Fe3Ag (No. 221)
functional: PBEsol
net spin moment: 1.88 μB per atom

β-FeB(001) (No. 62), 6.0 Å slab
functional: PBE
net spin moment: 0.91 μB per atom